crystal	space group	system	method	result
Cu3MnPd4	Im-3m, No. 229	-	DFT-r2SCAN	largest local moment 4.12 Bohr magnetons; magnetic polarization J 0.00 T; magnitude of the spin polarisation P at the Fermi energy 0.0 %; FM stabilisation energy against the most favourable competing order -20 meV per magnetic atom
CsF4H3	R3c, No. 161	-	DFT-r2SCAN	theoretical density 2.97 g/cm³; decomposition energy ΔEd (compound minus competing phases) -8 meV/atom; cohesive energy (E_coh) 3.48 eV atom⁻¹
B2O6SbTl	Cc, No. 9	-	DFT-r2SCAN	cell volume per atom 13 Å^3/atom
O6PaRb2Ta	Fm-3m, No. 225	-	r²SCAN+U	net spin moment 0.0 μB/atom
Co2O4V	I41/amd, No. 141	-	r²SCAN+rVV10	ΔEf -1.8 eV atom⁻¹
Ca5Ga2Ni13	P-3m1, No. 164	-	r²SCAN+rVV10	theoretical density 5.44 g/cm³; decomposition energy ΔEd (compound minus competing phases) 70 meV/atom; cohesive energy (E_coh) 4.19 eV atom⁻¹; density of states at the Fermi level 0.71 per eV per atom
FeI6Nb	P1, No. 1	-	r²SCAN+U+rVV10	theoretical density 5.18 g/cm³; decomposition energy ΔEd (compound minus competing phases) 24 meV/atom
Au5PrZn	P42/mmc, No. 131	-	DFT-r2SCAN	cell volume per atom 19 Å^3/atom
Lu3O4I	Cmcm	-	DFT-PBE	theoretical density 8.67 g/cm³; decomposition energy ΔEd (compound minus competing phases) 30 meV/atom; cohesive energy (E_coh) 6.44 eV atom⁻¹
AsKMn3Se2	Immm, No. 71	transition: Néel	r²SCAN linear response, mean field	T_N^MFA (linear response) 1287 K
Hf3Mn2O13Ta2	P1, No. 1	-	DFT-PBE	net spin moment 0.0 μB/atom
BaH3O5Sb	P1, No. 1	-	r²SCAN+rVV10	G 45 GPa; modulus of elasticity 112 GPa
Cl4NaNi	Fdd2, No. 43	-	DFT-r2SCAN	largest local moment 0.95 Bohr magnetons; magnetic polarization J 0.09 T; FM stabilisation energy against the most favourable competing order 2 meV per magnetic atom
LiMn2N2	R-3m, No. 166	-	DFT-r2SCAN	cell volume per atom 10 Å^3/atom
B2 HgLi	-	-	DFT-PBE	net spin moment 0.0 μB/atom
O12Ra4Si3Ti	P1, No. 1	-	DFT-HSE06	theoretical minimum direct band gap 5.55 eV; theoretical density 5.78 g/cm³; decomposition energy ΔEd (compound minus competing phases) 18 meV/atom